| crystal | space group | functional | result |
|---|---|---|---|
| BiBaBSe$_{4}$ | C2/m | r2SCAN+rVV10 shifted to the HSE06 gap | refractive index at 589 nm in a direction 39° from the a axis 2.68; refractive index (589 nm, 28° from c) 3.11; index of refraction along b at a wavelength of 589 nm 3.60 |
| Ga$_{4}$Rh$_{2}$ScY | Amm2 | r²SCAN | imaginary part of the interband dielectric function at 0.5 eV 47; imaginary part of the interband dielectric function at 0.75 eV 41; imaginary part of the interband dielectric function at 1 eV 27; imaginary part of the interband dielectric function at 1.25 eV 17; imaginary part of the interband dielectric function at 1.5 eV 18; imaginary part of the interband dielectric function at 2 eV 15 |
| C20H24CuN18O8 | P-1 | r2SCAN+rVV10 | mean net atomic charge of Cu from Bader analysis 1.23 e; mean net atomic charge of C from Bader analysis 0.26 e; mean net atomic charge of O from Bader analysis -0.75 e; mean net atomic charge of N from Bader analysis -0.30 e; mean net atomic charge of H from Bader analysis 0.20 e |
| Sr$_{4}$GeBi | C2/c | r²SCAN | net spin moment μ$_{S}$ from a spin-orbit calculation 0.38 μB per formula unit |
| In$_{3}$CuPd$_{2}$Mg$_{3}$ | P-62m | r²SCAN | EFG V$_{zz}$ (Mg) 0.80 ×10²¹ V/m²; quadrupole asymmetry parameter for magnesium 0.84; size of the Mg NMR quadrupolar coupling C$_{Q}$ 3.85 MHz; highest NQR transition frequency for Mg 1.04 MHz; EFG V$_{zz}$ (Pd) 0.82 ×10²¹ V/m²; quadrupole asymmetry parameter for palladium 0.00 |
| BiAu$_{5}$Mg | P4/mmm | r²SCAN | average volume of magnesium atoms by Bader partitioning 5.5 Å3; average volume of gold atoms by Bader partitioning 22.0 Å3; average volume of bismuth atoms by Bader partitioning 26.8 Å3 |
| VMgAc$_{2}$O$_{6}$ | R-3 | HSE06 | computed bandgap 2.78 eV |
| ScPd8Cu2 | C2/m | r²SCAN | ΔE$_{f}$ -0.35 eV atom⁻¹ |